| Compound | Symmetry | Method | Total spin magnetic moment with spin-orbit coupling [μB per formula unit] |
|---|---|---|---|
| SrPa4O10 | I4/mmm | r2SCAN | 1.23 |
| monoclinic IrSc6Zn3 | P21/m, No. 11 | r2SCAN | 0.64 |